Calculated properties

We ran PBEsol on hexagonal Ba2Ag2CTe (P-6m2) and found that its density is 6.604 g cm⁻³, its avg. NN distance r_NN is 2.788 Å, its a-axis lattice constant is 4.494 Å, its lattice parameter c is 9.055 Å and its avg. NN distance at the Te site (3 neighbors) is 2.595 Å.